Simulation summary

Within DFT (r2SCAN), hexagonal CaZnGa (P63/mmc) is found to have a Drude plasma energy ħΩ_p of 4.60 eV, a Fermi-surface rms average of vF of 6.13 ×10⁵ m/s, an interconnect figure of merit ρλ of 16.2 ×10⁻¹⁶ Ω m², a plasma frequency along the direction where it is lowest of 3.73 eV, a highest plasma frequency ωp in any direction of 5.98 eV and a product of resistivity and electron mean free path along the most favourable axis of 9.64 ×10⁻¹⁶ Ω m².
orthorhombic La2IrPt (Amm2) was studied in DFT (r2SCAN), where its Drude plasma energy ħΩ_p equals 4.63 eV, its Fermi-surface rms average of vF equals 6.44 ×10⁵ m/s, its interconnect figure of merit ρλ equals 15.1 ×10⁻¹⁶ Ω m², its plasma frequency along the direction where it is lowest equals 4.18 eV, its highest plasma frequency ωp in any direction equals 4.94 eV and its product of resistivity and electron mean free path along the most favourable axis equals 13.4 ×10⁻¹⁶ Ω m².
Within r²SCAN+rVV10, tetragonal La4Zn3Sb8 (I-42m) is found to have a Drude plasma energy ħΩ_p of 4.17 eV, a Fermi-surface rms average of vF of 9.36 ×10⁵ m/s, an interconnect figure of merit ρλ of 28.2 ×10⁻¹⁶ Ω m², a plasma frequency along the direction where it is lowest of 1.46 eV, a highest plasma frequency ωp in any direction of 5.00 eV and a product of resistivity and electron mean free path along the most favourable axis of 20.0 ×10⁻¹⁶ Ω m².
tetragonal LaYMn4Ge4 (P4/mmm) was studied in DFT (r2SCAN), where its Drude plasma energy ħΩ_p equals 1.76 eV, its Fermi-surface rms average of vF equals 1.99 ×10⁵ m/s, its interconnect figure of merit ρλ equals 35.9 ×10⁻¹⁶ Ω m², its plasma frequency along the direction where it is lowest equals 1.76 eV, its highest plasma frequency ωp in any direction equals 1.77 eV and its product of resistivity and electron mean free path along the most favourable axis equals 33.8 ×10⁻¹⁶ Ω m².
cubic Rh2ZnSi (Fm-3m) was studied in DFT (r2SCAN), where its Drude plasma energy ħΩ_p equals 5.28 eV, its Fermi-surface rms average of vF equals 6.63 ×10⁵ m/s and its interconnect figure of merit ρλ equals 14.3 ×10⁻¹⁶ Ω m².
Sc3Pd2Si3 (Cmcm) was studied in DFT (r2SCAN), where its Drude plasma energy ħΩ_p equals 2.58 eV, its Fermi-surface rms average of vF equals 3.43 ×10⁵ m/s, its interconnect figure of merit ρλ equals 27.6 ×10⁻¹⁶ Ω m², its plasma frequency along the direction where it is lowest equals 1.47 eV, its highest plasma frequency ωp in any direction equals 3.00 eV and its product of resistivity and electron mean free path along the most favourable axis equals 21.0 ×10⁻¹⁶ Ω m².
Within DFT (r2SCAN), orthorhombic V2Rh3Ir3 (Pmmm) is found to have a Drude plasma energy ħΩ_p of 5.26 eV, a Fermi-surface rms average of vF of 5.70 ×10⁵ m/s, an interconnect figure of merit ρλ of 10.8 ×10⁻¹⁶ Ω m², a plasma frequency along the direction where it is lowest of 4.90 eV, a highest plasma frequency ωp in any direction of 5.46 eV and a product of resistivity and electron mean free path along the most favourable axis of 10.2 ×10⁻¹⁶ Ω m².
Within DFT (r2SCAN), tetragonal Mg2Ag9Sn (P4/mmm) is found to have a Drude plasma energy ħΩ_p of 6.31 eV, a Fermi-surface rms average of vF of 10.1 ×10⁵ m/s, an interconnect figure of merit ρλ of 13.4 ×10⁻¹⁶ Ω m², a plasma frequency along the direction where it is lowest of 4.65 eV, a highest plasma frequency ωp in any direction of 7.00 eV and a product of resistivity and electron mean free path along the most favourable axis of 11.3 ×10⁻¹⁶ Ω m².
Within DFT (r2SCAN), Hf6CoSn2 (P-62m) is found to have a Drude plasma energy ħΩ_p of 4.09 eV, a Fermi-surface rms average of vF of 4.56 ×10⁵ m/s, an interconnect figure of merit ρλ of 13.9 ×10⁻¹⁶ Ω m², a plasma frequency along the direction where it is lowest of 1.87 eV, a highest plasma frequency ωp in any direction of 6.57 eV and a product of resistivity and electron mean free path along the most favourable axis of 5.51 ×10⁻¹⁶ Ω m².
GeTaS3 (Pnma) was studied in r²SCAN+rVV10, where its Drude plasma energy ħΩ_p equals 2.17 eV, its Fermi-surface rms average of vF equals 3.69 ×10⁵ m/s, its interconnect figure of merit ρλ equals 41.9 ×10⁻¹⁶ Ω m², its plasma frequency along the direction where it is lowest equals 0.49 eV, its highest plasma frequency ωp in any direction equals 3.69 eV and its product of resistivity and electron mean free path along the most favourable axis equals 15.0 ×10⁻¹⁶ Ω m².
Within DFT (r2SCAN), orthorhombic Sr2Pd5Sb3 (Ibam) is found to have a Drude plasma energy ħΩ_p of 2.81 eV, a Fermi-surface rms average of vF of 3.40 ×10⁵ m/s, an interconnect figure of merit ρλ of 22.7 ×10⁻¹⁶ Ω m², a plasma frequency along the direction where it is lowest of 2.36 eV, a highest plasma frequency ωp in any direction of 3.05 eV and a product of resistivity and electron mean free path along the most favourable axis of 18.8 ×10⁻¹⁶ Ω m².
Ti4CN (P2/m) was studied in DFT (r2SCAN), where its Drude plasma energy ħΩ_p equals 3.39 eV, its Fermi-surface rms average of vF equals 2.83 ×10⁵ m/s, its interconnect figure of merit ρλ equals 13.1 ×10⁻¹⁶ Ω m², its plasma frequency along the direction where it is lowest equals 3.03 eV, its highest plasma frequency ωp in any direction equals 3.60 eV and its product of resistivity and electron mean free path along the most favourable axis equals 11.9 ×10⁻¹⁶ Ω m².
Within DFT (r2SCAN), tetragonal La2RuIr3Sb4 (P-4m2) is found to have a Drude plasma energy ħΩ_p of 3.21 eV, a Fermi-surface rms average of vF of 3.86 ×10⁵ m/s, an interconnect figure of merit ρλ of 20.0 ×10⁻¹⁶ Ω m², a plasma frequency along the direction where it is lowest of 2.09 eV, a highest plasma frequency ωp in any direction of 3.65 eV and a product of resistivity and electron mean free path along the most favourable axis of 16.1 ×10⁻¹⁶ Ω m².
NiGaS2 (P-4m2) was studied in DFT (r2SCAN), where its Drude plasma energy ħΩ_p equals 1.38 eV, its Fermi-surface rms average of vF equals 2.37 ×10⁵ m/s, its interconnect figure of merit ρλ equals 66.6 ×10⁻¹⁶ Ω m², its plasma frequency along the direction where it is lowest equals 0.71 eV, its highest plasma frequency ωp in any direction equals 1.61 eV and its product of resistivity and electron mean free path along the most favourable axis equals 49.8 ×10⁻¹⁶ Ω m².
YPt8Sb2 (C2/m) was studied in DFT (r2SCAN), where its Drude plasma energy ħΩ_p equals 3.28 eV, its Fermi-surface rms average of vF equals 3.86 ×10⁵ m/s, its interconnect figure of merit ρλ equals 20.8 ×10⁻¹⁶ Ω m², its plasma frequency along the direction where it is lowest equals 2.41 eV, its highest plasma frequency ωp in any direction equals 3.80 eV and its product of resistivity and electron mean free path along the most favourable axis equals 15.7 ×10⁻¹⁶ Ω m².
hexagonal Cu2SbTe (P-6m2) was studied in DFT (r2SCAN), where its Drude plasma energy ħΩ_p equals 7.35 eV, its Fermi-surface rms average of vF equals 9.95 ×10⁵ m/s, its interconnect figure of merit ρλ equals 9.38 ×10⁻¹⁶ Ω m², its plasma frequency along the direction where it is lowest equals 6.94 eV, its highest plasma frequency ωp in any direction equals 8.11 eV and its product of resistivity and electron mean free path along the most favourable axis equals 7.95 ×10⁻¹⁶ Ω m².
Within DFT (r2SCAN), tetragonal TaVW4 (P4/mmm) is found to have a Drude plasma energy ħΩ_p of 6.34 eV, a Fermi-surface rms average of vF of 7.92 ×10⁵ m/s, an interconnect figure of merit ρλ of 10.3 ×10⁻¹⁶ Ω m², a plasma frequency along the direction where it is lowest of 5.67 eV, a highest plasma frequency ωp in any direction of 6.65 eV and a product of resistivity and electron mean free path along the most favourable axis of 9.30 ×10⁻¹⁶ Ω m².
monoclinic La4PtAsTe2 (P2/m) was studied in r²SCAN+rVV10, where its Drude plasma energy ħΩ_p equals 2.24 eV, its Fermi-surface rms average of vF equals 2.86 ×10⁵ m/s, its interconnect figure of merit ρλ equals 29.5 ×10⁻¹⁶ Ω m², its plasma frequency along the direction where it is lowest equals 1.73 eV, its highest plasma frequency ωp in any direction equals 2.69 eV and its product of resistivity and electron mean free path along the most favourable axis equals 20.5 ×10⁻¹⁶ Ω m².
Within DFT (r2SCAN), tetragonal Ni3In (I4/mmm) is found to have a Drude plasma energy ħΩ_p of 3.35 eV, a Fermi-surface rms average of vF of 2.47 ×10⁵ m/s, an interconnect figure of merit ρλ of 14.3 ×10⁻¹⁶ Ω m², a plasma frequency along the direction where it is lowest of 3.07 eV, a highest plasma frequency ωp in any direction of 3.85 eV and a product of resistivity and electron mean free path along the most favourable axis of 10.5 ×10⁻¹⁶ Ω m².
Within DFT (r2SCAN), orthorhombic Sr3Pt4As4 (Pmmm) is found to have a Drude plasma energy ħΩ_p of 3.02 eV, a Fermi-surface rms average of vF of 4.36 ×10⁵ m/s, an interconnect figure of merit ρλ of 27.1 ×10⁻¹⁶ Ω m², a plasma frequency along the direction where it is lowest of 2.45 eV, a highest plasma frequency ωp in any direction of 3.66 eV and a product of resistivity and electron mean free path along the most favourable axis of 18.6 ×10⁻¹⁶ Ω m².
Within DFT (r2SCAN), tetragonal SrPdAuGa2 (I-4m2) is found to have a Drude plasma energy ħΩ_p of 5.42 eV, a Fermi-surface rms average of vF of 7.72 ×10⁵ m/s, an interconnect figure of merit ρλ of 13.5 ×10⁻¹⁶ Ω m², a plasma frequency along the direction where it is lowest of 5.11 eV, a highest plasma frequency ωp in any direction of 5.57 eV and a product of resistivity and electron mean free path along the most favourable axis of 12.2 ×10⁻¹⁶ Ω m².
tetragonal Zr5TaFe4 (P4/mmm) was studied in DFT (r2SCAN), where its Drude plasma energy ħΩ_p equals 3.32 eV, its Fermi-surface rms average of vF equals 3.24 ×10⁵ m/s, its interconnect figure of merit ρλ equals 16.5 ×10⁻¹⁶ Ω m², its plasma frequency along the direction where it is lowest equals 1.57 eV, its highest plasma frequency ωp in any direction equals 3.91 eV and its product of resistivity and electron mean free path along the most favourable axis equals 12.1 ×10⁻¹⁶ Ω m².
Within DFT (r2SCAN), orthorhombic LaCu6Ga6 (Immm) is found to have a Drude plasma energy ħΩ_p of 5.32 eV, a Fermi-surface rms average of vF of 8.37 ×10⁵ m/s, an interconnect figure of merit ρλ of 15.1 ×10⁻¹⁶ Ω m², a plasma frequency along the direction where it is lowest of 4.87 eV, a highest plasma frequency ωp in any direction of 6.09 eV and a product of resistivity and electron mean free path along the most favourable axis of 11.5 ×10⁻¹⁶ Ω m².
tetragonal BaLa2YRu (P4/mmm) was studied in DFT (r2SCAN), where its Drude plasma energy ħΩ_p equals 2.77 eV, its Fermi-surface rms average of vF equals 3.26 ×10⁵ m/s, its interconnect figure of merit ρλ equals 22.7 ×10⁻¹⁶ Ω m², its plasma frequency along the direction where it is lowest equals 2.76 eV, its highest plasma frequency ωp in any direction equals 2.78 eV and its product of resistivity and electron mean free path along the most favourable axis equals 21.4 ×10⁻¹⁶ Ω m².
Within DFT (r2SCAN), orthorhombic Sr2Ag2Al (Fdd2) is found to have a Drude plasma energy ħΩ_p of 3.08 eV, a Fermi-surface rms average of vF of 3.63 ×10⁵ m/s, an interconnect figure of merit ρλ of 21.1 ×10⁻¹⁶ Ω m², a plasma frequency along the direction where it is lowest of 2.24 eV, a highest plasma frequency ωp in any direction of 4.09 eV and a product of resistivity and electron mean free path along the most favourable axis of 12.6 ×10⁻¹⁶ Ω m².
monoclinic Co2GeSi (P21) was studied in DFT (r2SCAN), where its Drude plasma energy ħΩ_p equals 0.93 eV, its Fermi-surface rms average of vF equals 1.45 ×10⁵ m/s, its interconnect figure of merit ρλ equals 94.2 ×10⁻¹⁶ Ω m², its plasma frequency along the direction where it is lowest equals 0.91 eV, its highest plasma frequency ωp in any direction equals 0.95 eV and its product of resistivity and electron mean free path along the most favourable axis equals 88.2 ×10⁻¹⁶ Ω m².
cubic Ba4AgTi3O12 (Im-3m) was studied in DFT (r2SCAN), where its Drude plasma energy ħΩ_p equals 2.61 eV, its Fermi-surface rms average of vF equals 4.50 ×10⁵ m/s and its interconnect figure of merit ρλ equals 34.6 ×10⁻¹⁶ Ω m².
Within DFT (r2SCAN), PdPtCu6 (P4/mmm) is found to have a Drude plasma energy ħΩ_p of 6.78 eV, a Fermi-surface rms average of vF of 7.48 ×10⁵ m/s, an interconnect figure of merit ρλ of 9.02 ×10⁻¹⁶ Ω m², a plasma frequency along the direction where it is lowest of 6.77 eV, a highest plasma frequency ωp in any direction of 6.79 eV and a product of resistivity and electron mean free path along the most favourable axis of 8.65 ×10⁻¹⁶ Ω m².
Y3IrSn (Cmcm) was studied in DFT (r2SCAN), where its Drude plasma energy ħΩ_p equals 2.68 eV, its Fermi-surface rms average of vF equals 3.01 ×10⁵ m/s, its interconnect figure of merit ρλ equals 22.5 ×10⁻¹⁶ Ω m², its plasma frequency along the direction where it is lowest equals 2.55 eV, its highest plasma frequency ωp in any direction equals 2.91 eV and its product of resistivity and electron mean free path along the most favourable axis equals 19.4 ×10⁻¹⁶ Ω m².
Within DFT (r2SCAN), triclinic RhPt4Cu5 (P-1) is found to have a Drude plasma energy ħΩ_p of 3.33 eV, a Fermi-surface rms average of vF of 3.12 ×10⁵ m/s, an interconnect figure of merit ρλ of 16.0 ×10⁻¹⁶ Ω m², a plasma frequency along the direction where it is lowest of 2.56 eV, a highest plasma frequency ωp in any direction of 3.91 eV and a product of resistivity and electron mean free path along the most favourable axis of 12.4 ×10⁻¹⁶ Ω m².
Within DFT (r2SCAN), ScTiRh4Al2 (P4/mmm) is found to have a Drude plasma energy ħΩ_p of 3.63 eV, a Fermi-surface rms average of vF of 3.93 ×10⁵ m/s, an interconnect figure of merit ρλ of 15.6 ×10⁻¹⁶ Ω m², a plasma frequency along the direction where it is lowest of 3.58 eV, a highest plasma frequency ωp in any direction of 3.66 eV and a product of resistivity and electron mean free path along the most favourable axis of 14.8 ×10⁻¹⁶ Ω m².
Within DFT (r2SCAN), tetragonal Y2Pt4Ge3Sb (P-4m2) is found to have a Drude plasma energy ħΩ_p of 3.95 eV, a Fermi-surface rms average of vF of 4.64 ×10⁵ m/s, an interconnect figure of merit ρλ of 15.7 ×10⁻¹⁶ Ω m², a plasma frequency along the direction where it is lowest of 3.43 eV, a highest plasma frequency ωp in any direction of 4.19 eV and a product of resistivity and electron mean free path along the most favourable axis of 13.5 ×10⁻¹⁶ Ω m².